DFT results

potassium tetraperoxotantalate (I-42m) was studied in DFT (r2SCAN), where its convex hull distance ΔE_hull equals 122 meV per atom, its atomization energy per atom equals 4.34 eV/atom, its mass density equals 3.93 g cm⁻³ and its formation enthalpy with spin-orbit coupling equals -1.571 eV/atom.
Li2CaRhF8 (Cmmm) was studied in DFT (r2SCAN), where its cell volume per atom equals 12.2 A^3/atom.
PtZnIn (F-43m) was studied in DFT (r2SCAN), where its spectral reflectance R(λ) at 450 nm equals 60 %, its spectral reflectance R(λ) at 550 nm equals 79 %, its spectral reflectance R(λ) at 633 nm equals 86 % and its spectral reflectance R(λ) at 650 nm equals 86 %.
Within DFT (r2SCAN), CoSn (P6₃/mmc) is found to have a dNN(Co–Co) of 2.41 Å and a minimum cobalt–tin bond distance d_min of 2.64 Å.
Sr3La4Se8 (C2/m) was studied in r²SCAN+rVV10, where its bare plasma frequency ωpl equals 2.90 eV, its root-mean-square Fermi velocity equals 5.78 ×10⁵ m/s, its figure of merit ρ0λ equals 34.2 ×10⁻¹⁶ Ω m², its lowest Drude plasma frequency equals 2.61 eV, its Drude plasma energy (maximum over directions) equals 3.10 eV and its ρ × λ (best axis) equals 30.2 ×10⁻¹⁶ Ω m².
Within DFT (r2SCAN), GaHf4S8 (R-3m) is found to have a minimum hafnium–sulfur bond distance d_min of 2.54 Å and a minimum gallium–sulfur bond distance d_min of 2.91 Å.
Within DFT (r2SCAN), Nb₄GeC₂ (Cmcm) is found to have a mean Bader atomic volume of niobium of 13.6 Å³, a mean Bader atomic volume of germanium of 19.6 Å³ and a mean Bader atomic volume of carbon of 11.8 Å³.
Within DFT (r2SCAN), La₃RhGa₃Sn₂ (P-62m) is found to have a maximum ρλ over the transport axes of 41.1 ×10⁻¹⁶ Ω m².
Within r²SCAN+U, Cu₂SbF₈ (C2/m) is found to have a ⟨q_Bader⟩(Cu) of 1.17 e, a ⟨q_Bader⟩(Sb) of 3.39 e and a ⟨q_Bader⟩(F) of -0.72 e.
Within DFT (r2SCAN), Ag2SbTeS4 (C2/c) is found to have a centre of gravity of the occupied Te 5s states with respect to the Fermi energy of -11.11 eV, an occupation n_5p per Te atom of 3.5, an occupation n_3p per S atom of 4.7 and a centre of gravity of the occupied S 3p states with respect to the Fermi energy of -3.54 eV.
Ag₃SbF₈ (C222) was studied in r²SCAN+rVV10, where its mean Bader atomic volume of silver equals 22.2 Å³, its mean Bader atomic volume of antimony equals 8.1 Å³ and its mean Bader atomic volume of fluorine equals 15.1 Å³.
Within DFT (r2SCAN), Hf3Zn2Al4 (C2/m) (remark: metallic, and in good metals electrons carry most of the heat) is found to have a ratio of bulk modulus to shear modulus of 1.36, a longitudinal acoustic velocity of 5.39 km s⁻¹, a transverse wave speed cT of 3.28 km s⁻¹, an average acoustic velocity of 3.62 km s⁻¹, a θD of 419 K and a glass limit of κ_lat of 1.0 W/m·K.
SrCa₂Pd₂Pt₇ (R-3m) was studied in DFT (r2SCAN), where its cell volume per atom equals 18.6 A^3/atom.
LiSmCu₂P₂ (P-3m1) was studied in DFT (r2SCAN), where its unscreened Drude plasma frequency ħω_p equals 2.07 eV, its smallest eigenvalue of the unscreened plasma frequency tensor equals 1.96 eV, its lowest plasmon frequency equals 16.43 eV, its solar absorptance of an opaque sample equals 56 %, its daylight transmittance of a 10 nm film equals 32 % and its bandwidth of hyperbolic dispersion equals 0.00 eV.
Within DFT (r2SCAN), YRuZn₄ (F-43m) is found to have an incompressibility of 122 GPa.
LiCrVO₄ (Imma) was studied in hybrid DFT (HSE06), where its maximum absolute local magnetic moment on Cr (atomic-sphere integration) equals 2.43 μB and its maximum absolute local magnetic moment on V (atomic-sphere integration) equals 0.79 μB.
Within DFT (r2SCAN), Mg₃Rh₂P₂ (Pbcm) is found to have a maximum ρλ over the transport axes of 41.2 ×10⁻¹⁶ Ω m².
Ba₂La₂Bi₂P (I4/mmm) was studied in r²SCAN+rVV10, where its bare plasma frequency ωpl equals 1.98 eV, its root-mean-square Fermi velocity equals 2.88 ×10⁵ m/s, its figure of merit ρ0λ equals 40.5 ×10⁻¹⁶ Ω m², its lowest Drude plasma frequency equals 1.15 eV, its Drude plasma energy (maximum over directions) equals 2.28 eV and its ρ × λ (best axis) equals 32.5 ×10⁻¹⁶ Ω m².
W₃MoTe₄Se₄ (P3m1) was studied in r²SCAN+rVV10, where its cell volume per atom equals 23.0 A^3/atom.
Ba₃AlO₅ (I4/mcm) was studied in DFT (r2SCAN), where its maximum ρλ over the transport axes equals 76.8 ×10⁻¹⁶ Ω m² and its degree of transport spin polarisation equals -100 %.
Within r²SCAN+rVV10, Sb₆O₅F₈ (P1) is found to have a cell volume per atom of 16.9 A^3/atom.
Within r²SCAN+rVV10, Li₂Tl₂GeTe₄ (Fmm2) is found to have a mean Bader atomic volume of lithium of 3.9 Å³, a mean Bader atomic volume of thallium of 30.1 Å³, a mean Bader atomic volume of germanium of 19.5 Å³ and a mean Bader atomic volume of tellurium of 43.4 Å³.
lutetium tritelluride (Cmcm) was studied in r²SCAN+rVV10, where its incompressibility equals 48 GPa.
spinel ZnSc₂S₄ was studied in DFT (r2SCAN), where its conduction-band density-of-states effective mass equals 0.31 m0, its NC (300 K) equals 4.4e+18 per cm³, its energy separation to the next conduction band equals 0.88 eV, its hole effective mass equals 0.79 m0, its valence-band density-of-states effective mass equals 1.8 m0 and its effective density of states at the valence band edge at room temperature equals 6.3e+19 per cm³.